Calculated properties

Q: What does LDA give for In$_{4}$YAs$_{5}$ (I-4m2, No. 119)?
A: The formation energy is -0.34 eV per atom.

Task: estimate the r2SCAN+SOC result for SrPdCd4 (P-6m2).
Answer: density of states within about 0.2 eV of the Fermi level 0.501 states/eV per atom

Task: estimate the HSEsol result for TaBaO$_{3}$ (Pm-3m, No. 221).
Answer: density of states within about 0.4 eV of the Fermi level 0.193 states/eV per atom

Task: estimate the LDA result for InAl3SbAs3 (Pm).
Answer: calculated smallest direct gap 0.521 eV